Computed values

When oxygen on a monolayer of Rh on Pt(111), after 1000 L of O2 at 250 K is calculated with kinetic Monte Carlo on the mean of r2SCAN and BEEF-vdW, the surface coverage of O atoms is 0.68 ML.
When O* on Rh_ML/Ir(111) after O2 exposure (30 L, T = 200 K) is calculated with kinetic Monte Carlo on PET-MAD (a learned potential), the surface coverage of O atoms is 0.88 ML.
When O/Ir(111) after exposure to 1000 L of O2 at 400 K is calculated with kinetic Monte Carlo on PET-MAD (a learned potential), the surface coverage of O atoms is 0.67 ML.
When oxygen on Ti(0001), after 1.5 L of O2 at 350 K is calculated with kinetic Monte Carlo on the mean of r2SCAN and BEEF-vdW, the surface coverage of O atoms is 0.18 ML.
When O* on Pd_ML/Au(111) after O2 exposure (3 L, T = 350 K) is calculated with kinetic Monte Carlo on r2SCAN (VASP), the surface coverage of O atoms is 0.063 ML.
When O/Rh(111) after exposure to 100 L of O2 at 300 K is calculated with kinetic Monte Carlo on PET-MAD (a learned potential), the surface coverage of O atoms is 0.70 ML.
When O/Ag(111) after exposure to 1000 L of O2 at 250 K is calculated with kinetic Monte Carlo on PET-MAD (a learned potential), the surface coverage of O atoms is 0.23 ML.
When oxygen on Mo(110), after 1000 L of O2 at 250 K is calculated with kinetic Monte Carlo on PET-MAD (a learned potential), the surface coverage of O atoms is 0.81 ML.
When oxygen on a monolayer of Pd on Ru(0001), after 1000 L of O2 at 450 K is calculated with kinetic Monte Carlo on PET-MAD (a learned potential), the surface coverage of O atoms is 0.44 ML.
We ran kinetic Monte Carlo on r2SCAN (VASP) on O/Re(0001) after exposure to 1000 L of O2 at 450 K and found that its surface coverage of O atoms is 0.72 ML.
We ran kinetic Monte Carlo on r2SCAN (our DFT code, runs: 64) on O/Ru(0001) after exposure to 13 L of O2 at 600 K and found that its surface coverage of O atoms is 0.31 ML.
When O/W(110) after exposure to 100 L of O2 at 350 K is calculated with kinetic Monte Carlo on r2SCAN (VASP, hop ceiling: 10), the surface coverage of O atoms is 0.73 ML.
We ran kinetic Monte Carlo on PET-MAD (a learned potential) on O* on Ru_ML/Pt(111) after O2 exposure (1000 L, T = 350 K) and found that its surface coverage of O atoms is 0.89 ML.
When O* on Rh_ML/Ru(0001) after O2 exposure (30 L, T = 200 K) is calculated with kinetic Monte Carlo on the mean of r2SCAN and BEEF-vdW, the surface coverage of O atoms is 0.35 ML.
When O* on Pt_ML/Ir(111) after O2 exposure (100 L, T = 300 K) is calculated with kinetic Monte Carlo on BEEF-vdW (Quantum ESPRESSO), the surface coverage of O atoms is 0.00 ML.
When O/Pt(111) after exposure to 300 L of O2 at 250 K is calculated with kinetic Monte Carlo on PET-MAD (a learned potential), the surface coverage of O atoms is 0.68 ML.
We ran kinetic Monte Carlo on the mean of r2SCAN and BEEF-vdW on O* on Mo_ML/W(110) after O2 exposure (3 L, T = 300 K) and found that its surface coverage of O atoms is 0.35 ML.
When oxygen on V(110), after 300 L of O2 at 250 K is calculated with kinetic Monte Carlo on PET-MAD (a learned potential), the surface coverage of O atoms is 0.92 ML.
We ran kinetic Monte Carlo on the mean of r2SCAN and BEEF-vdW on O/Co(0001) after exposure to 30 L of O2 at 400 K (remark: a bulk oxide is more stable) and found that its surface coverage of O atoms is 0.34 ML.
We ran kinetic Monte Carlo on PET-MAD (a learned potential) on O/Zr(0001) after exposure to 3 L of O2 at 300 K and found that its surface coverage of O atoms is 0.66 ML.
We ran kinetic Monte Carlo on PET-MAD (a learned potential) on O/Os(0001) after exposure to 1000 L of O2 at 250 K and found that its surface coverage of O atoms is 0.91 ML.
When oxygen on Nb(110), after 2 L of O2 at 600 K is calculated with kinetic Monte Carlo on the mean of r2SCAN and BEEF-vdW, the surface coverage of O atoms is 0.15 ML.